Simulation summary

Calculations on LiPbOI(010) [C2/m, No. 12] (10.1 Å film) with r2SCAN+rVV10 yield an E_vac − E_VBM of 5.96 eV. Calculations on the (11-20) surface of Sn2GeSeTe2 [P3m1] (6.4 Å film) with HSE06@PBE yield an E_vac − E_VBM of 4.92 eV. Calculations on In2GaPAs2(010) [Cm, No. 8] (6.2 Å film) with PBEsol yield an E_vac − E_VBM of 5.06 eV. Calculations on CuInSTe(11-20) [R3m, No. 160] (6.3 Å film) with PBEsol yield an E_vac − E_VBM of 4.77 eV. Calculations on GaAlP2(11-20) [P3m1, No. 156] (7.7 Å film) with optB88-vdW yield an E_vac − E_VBM of 5.74 eV. With LDA, we obtain for the (010) surface of Cd4S3Se [Cm] (8.5 Å film) an E_vac − E_VBM of 6.24 eV. With LDA, we obtain for the (11-20) surface of MgZnO2 [P3m1] (9.8 Å film) an E_vac − E_VBM of 6.02 eV. With HSE03, we obtain for the (110) facet of TlPbI3 (thallium lead triiodide) [Cmcm, No. 63] (17.5 Å film) an E_vac − E_VBM of 6.38 eV.